Calculated properties

Hf₂ZrCo₂Si₃ [Cmcm] by HSE12 → DOS within ~0.4 eV of EF 0.406 states/eV per atom
Ba2CoPtO6 [Fm-3m], Cd substituting for Co, 1 in 4 by PBEsol (remark: not the ground state) → energy of substitution 0.91 eV
CoPtCu(110) surface [P4mm], 5.7 Å thin film by r²SCAN → DOS within ~0.2 eV of EF 0.757 states/eV per atom, degree of spin polarisation around EF -46.52 %, maximum local spin moment 2.182 μB
NbPt₂ [Immm] by r²SCAN → DOS within ~0.4 eV of EF 0.529 states/eV per atom
In₂NP [Pmm2], neutral In-site vacancy (next to 4 P), supercell size: 24 atoms by PBEsol (remark: doubtful) → M_tot per cell 0.170 μB, maximum local spin moment 0.022 μB
MgAg₂Cu(110) surface [Fm-3m], 8.9 Å thin film by PBEsol (remark: doubtful: the k-mesh, or the interpolation on it, may be too coarse) → work function 4.17 eV
In₅GaP₃As₃ [Pm], Cd dopant on an In site (site 2 of 5), 1 out of 10 by r2SCAN+rVV10 (remark: doubtful) → M_tot per cell 0.394 μB, maximum local spin moment 0.066 μB
NdY₃S₆(100) surface [P2₁/m], 10.3 Å thin film by PBEsol → maximum local spin moment 3.039 μB